Compound	Symmetry	Case	Functional	Remark	Result
an isolated pair of neutral He and Ta atoms	-	lowest electronic state found	scalar-relativistic r2SCAN	-	energy of the next electron configuration found above the lowest at 0.1 Å separation 0.97 eV; energy of the next electron configuration found above the lowest at 0.3 Å separation 0.76 eV; energy of the next electron configuration found above the lowest at 0.35 Å separation 0.45 eV; energy of the next electron configuration found above the lowest at 0.4 Å separation 0.12 eV; energy of the next electron configuration found above the lowest at 0.45 Å separation 0.20 eV; energy of the next electron configuration found above the lowest at 0.5 Å separation 0.46 eV
[GeF(OH)4]⁻ + H2O = [GeF(OH)5]²⁻ + H⁺ (aqueous)	-	-	r2SCAN-D4/SMD//B3LYP-D4 with no outer waters and a literature proton hydration energy	the same calculation in ωB97M-V/SMD missed its lab check; the method's mean absolute error on like measurements is 4.0 log units	pK_a at 25 °C 18.9
a-Si3N4 slab terminated by NH2 (4.3 nm⁻²) and NH (4.3 nm⁻²)	-	reaction Mo(CO)6 → Mo(CO)5* + CO at a full inhibitor layer of butyltrihydroxysilane (bound by Si(nBu)(OH)3 + NH2* → SiC4H11O3* + NH3; 3.4 per nm²), less one molecule per cell,, 1.16 nm² periodic slab, gas held at 10 Pa	transition-state theory on r2SCAN+rVV10	not checked against measurements; from a constrained structure, not a true saddle; its edge-sharing tetrahedra may be unusually reactive; one patch of a glass that a learned potential made; the reference layer relaxed to a lower form; the slab has a lower form; with estimated vibrations	log10 of the site-normalized net reaction rate in s⁻¹ at 150 °C, with competing channels neglected -10.2; log10 of the site-normalized net reaction rate in s⁻¹ at 250 °C, with competing channels neglected -8.3; log10 of the site-normalized net reaction rate in s⁻¹ at 350 °C, with competing channels neglected -7.0
bixbyite indium oxide	-	Ni_In defect, In site, CN = 6 (O), d_avg = 2.18 Å, M = 1 μB (q = 0), 2 μB (q = -1)	DFT-HSE06	the host also self-traps holes; such barriers missed their lab check, and real ones can be far lower	non-radiative hole-capture barrier by Marcus theory, starting from charge state -1 0.03 eV
OH/H-terminated Si0.5Ge0.5(100) (OH on Si and H on Ge of each dimer, alternating sides along the row)	-	C atom (in C5H8O2; bonded to O and 2 C) of reacted acetylacetone (enol) (inserted into a surface Ge-Si bond), at a coverage of 0.82/nm²	r2SCAN on r2SCAN+rVV10 geometries	one random arrangement of the alloy; other products may be lower	Bader atomic charge q(C) in the electronic ground state 0.47 e
aqueous cleavage of the Si-O bond of Si(OH)2-O in the ring Si(OH)2O(Si(OH)2O)3 (a cluster model of SiO2) by H3PO4	-	associative attack at 1 molar etchant, with 3 more water molecules included explicitly	r2SCAN-D4/SMD//B3LYP-D4	this method missed its lab check	ΔG‡ at 25 °C (maximum rise in G from the reactants or any prior minimum) 68.9 kJ mol⁻¹; log10 of the per-bond transition state theory rate in s⁻¹ at 25 °C in 1 M etchant 0.7
monoclinic hafnium oxide	P21/c, no. 14	Ru_i defect, charge +3, spin 1/2, about Ci symmetry, nucleus: O with 3 Hf at 2.06 to 2.08 Å, 3.7 Å from the atom with the most spin, mean of 2 alike	DD-PBE0 on HSE06 geometries	-	isotropic ¹⁷O hyperfine constant A_iso -0.97 MHz; A_dip(¹⁷O) (A∥ = A_iso + 2A_dip) -0.77 MHz; ¹⁷O CQ -0.78 MHz; Voronoi spin population of the atom 0.003 electrons
clean W(110) surface	-	reaction pyrrole → C4H4N* + H* (by C-H scission), cell footprint 1.13 nm²	RPBE//r2SCAN+rVV10	r2SCAN+rVV10 missed its lab check on barriers	activation barrier relative to the adsorbed state 0.92 eV; ETS relative to the separated reactants -0.09 eV
amorphous In-Ga-O with In:Ga = 1:1	-	In atom (bonded to 5 O; to 6 O without the defect; 2.03 Å from the defect) at an O vacancy (charge 0; the missing O was bonded to 2 In and 1 Ga; nearest metals Ga at 1.7 Å, In at 1.9 Å, In at 2.0 Å, Ga at 3.7 Å and In at 3.7 Å)	LAK on r2SCAN geometries	such values missed their lab check, which had only other elements; a learned potential made the glass; the structure isn't a minimum in HSE06	¹¹⁵In quadrupolar coupling constant C_Q 62 MHz
a-InGaZnO4 (cooling rate 270 K/ps)	-	Ga atom (bonded to 4 O; 3.58 Å from the defect) at an O vacancy (charge +2; the missing O was bonded to 1 In, 1 Ga and 1 Zn; nearest metals In at 2.6 Å, Zn at 2.7 Å, Zn at 2.8 Å, Ga at 2.9 Å and In at 3.1 Å)	HSE06 on r2SCAN geometries	such values missed their lab check; a learned potential made the glass; includes a lasting rearrangement of the glass	⁷¹Ga C_Q 21.8 MHz
alumina (Al2O3)	R-3c, no. 167	(11-20) cleavage, corundum structure, cleaved between layers 0.54 Å apart, both surfaces O-terminated	DFT-r2SCAN	-	traction at a rigid opening displacement of 1.4 Å 18.1 GPa; traction at a rigid opening displacement of 1.9 Å 8.31 GPa; traction at a rigid opening displacement of 2.6 Å 2.76 GPa; traction at a rigid opening displacement of 3.6 Å 0.58 GPa
reaction Ti(N(CH3)2)(Cp)* → Ti(N(CH3)2)* + (Cp)* on Si-terminated C49-TiSi2(021) (axes a < c < b)	-	-	rev-vdW-DF2	-	stretched Ti-C bond length in the TS geometry (bond breaking) 2.70 Å; modulus of the imaginary harmonic frequency of the transition structure on a rigid slab 31 1/cm; transition-state net Bader charge of the adsorbate 0.49 e; ZPE correction to the forward barrier -0.13 eV